DFT results

Ac2O2(SO4) in C2/c
functional: r²SCAN
convex hull distance ΔE_hull: 0.0 meV/atom
cohesive energy: 5.96 eV/atom
density ρ: 7.13 g cm⁻³
ΔHf (incl. SOC): -2.948 eV/atom

Ba6Co5O15 in P1
functional: r2SCAN+U
convex hull distance ΔE_hull: 0.0 meV/atom
density ρ: 6.16 g cm⁻³

BaAgAu2Sn in I-4m2
functional: r²SCAN
modulus of elasticity in shear: 14.2 GPa
elastic modulus (E): 39.7 GPa
Poisson coefficient: 0.40
density ρ: 9.96 g cm⁻³
bulk modulus −V(∂P/∂V): 67.2 GPa
Ranganathan–Ostoja-Starzewski anisotropy index: 0.70

ScHf2NbN4 in P2/m
functional: r²SCAN
formation enthalpy: -1.8 eV/atom

V2RhPd5 in Pbam
functional: r²SCAN
formation enthalpy: -0.3 eV/atom

WCrMn in Imma
functional: r²SCAN
theoretical E_gap: 0.0 eV

BaLaNi2Ge4 in Amm2
functional: r²SCAN
R at λ = 450 nm: 41 %
R at λ = 550 nm: 43 %
R at λ = 633 nm: 42 %
R at λ = 650 nm: 42 %

NaLiSn2Br6 in R3
functional: r2SCAN+rVV10
convex hull distance ΔE_hull: 33 meV/atom
cohesive energy: 3.03 eV/atom
density ρ: 4.05 g cm⁻³
ΔHf (incl. SOC): -1.166 eV/atom

Sc3BSe6 in Cmc21
functional: r²SCAN
convex hull distance ΔE_hull: 122 meV/atom
cohesive energy: 4.75 eV/atom
density ρ: 4.75 g cm⁻³

Sr3Bi5 in Fdd2
functional: r2SCAN+rVV10
number of 6s electrons per bismuth atom in filled states: 1.9
Bi 6s-band center vs. EF (occupied states): -10.83 eV
number of 6p electrons per bismuth atom in filled states: 3.8
Bi 6p-band center vs. EF (occupied states): -2.40 eV

C7H8N2O4 in P-1
functional: r2SCAN+rVV10
convex hull distance ΔE_hull: 203 meV/atom
cohesive energy: 4.91 eV/atom
density ρ: 1.56 g cm⁻³

C30H28N6NiO4S2 in P-1
functional: r2SCAN+rVV10
mean Bader charge on nitrogen atoms: -1.01 e
mean Bader charge on hydrogen atoms: 0.13 e
mean Bader charge on nickel atoms: 0.76 e
mean Bader charge on carbon atoms: 0.22 e
mean Bader charge on oxygen atoms: -1.18 e
mean Bader charge on sulfur atoms: -0.16 e

Ra(IO3)2 in C2/c
functional: r2SCAN shifted to the HSE06 gap
nb(589 nm): 1.83
n(589 nm) at 16° from c: 1.87
refractive index at 589 nm for light polarized at 55° to a: 1.96

Rb2NbTe3O12 in R-3m
functional: r²SCAN
formation enthalpy: -1.6 eV/atom

Co2CrGa in Fm-3m
functional: r²SCAN
Drude plasma energy ħΩ_p: 2.95 eV
RMS Fermi velocity: 2.78 ×10⁵ m/s
electrical resistivity times electron MFP: 16.4 ×10⁻¹⁶ Ω m²
degree of transport spin polarisation: 71 %

SrAg2F8 in I422
functional: r²SCAN
Pugh ratio (K/G): 2.86
compressional wave velocity: 3.32 km/s
shear sound velocity: 1.62 km/s
Debye velocity: 1.82 km/s
θD: 215 K
minimum phonon thermal conductivity: 0.58 W/(m·K)